Simulation summary

- rhodium (Rh) (space group Fm-3m, #225), biaxially strained by +2% in the (110) plane, cell otherwise fixed: HISS mean density of states in a window of roughly ±0.2 eV centred on EF 0.761 states/eV per atom, ⟨vF⟩ 8.653 10⁵ m/s, energy relative to the unstrained structure 22.61 meV/atom, average in-plane stress (tensile positive) 12.88 GPa
- AuBi4Pd5 (space group Immm, #71), at a pressure of 4 GPa: BEEF-vdW volume per atom 22 Å³/atom
- Al3Co4Ge (space group Pmmm, #47): PET-OMat-S (machine-learned potential) volume per atom 12 Å³/atom
- ordered Y3Ru2Zn0.5Cd0.5 (space group P4/mmm, #123): r2SCAN unit-cell edge length a 3.432 Å, cell parameter along the c axis 43.18 Å, crystallographic density Dx 7.283 g/cc, nearest-neighbor distance averaged over all atoms 2.967 Å, d_min(Ru–first shell) 2.899 Å, maximum first-shell bond length around ruthenium 2.991 Å
- Fe3MnNi3Pt (space group Imm2, #44): PET-OMat-S (machine-learned potential) shear modulus (VRH average) 77.72 GPa, Young's modulus (Voigt–Reuss–Hill average) 196.9 GPa, νH 0.266, longitudinal wave velocity of the polycrystalline aggregate 4.874 km/s, speed of sound (shear waves, polycrystal) 2.750 km/s, Debye temperature from elastic wave velocities 397.9 K
- indium nitride (InN) (space group P4_2/mnm, #136), biaxially strained by -1.5% in the (001) plane, cell otherwise fixed: TM energy relative to the unstrained structure 6.195 meV/atom, average in-plane stress (tensile positive) -3.882 GPa
- zirconium monotelluride (ZrTe) (space group P-6m2, #187), -1.5% axial strain in the [1-100] direction: v2-sregTM mean density of states in a window of roughly ±0.2 eV centred on EF 0.152 states/eV per atom, ⟨vF⟩ 2.765 10⁵ m/s
- AgLuSeTe (space group P2/m, #10): PET-MAD-S 1.6 (machine-learned potential) volume per atom 26 Å³/atom